According to DFT-PBEsol, Mn3 Rh1 Zr4 (P4/mmm, no. 123) has a formation energy from the elements of -0.3 eV atom⁻¹.
At the PET-OMat-S (machine-learned potential) level, As1 P1 S4 Sc6 (Pmmn, no. 59) (2 + 2 superlattice) shows a formation energy from the elements of -1.8 eV atom⁻¹.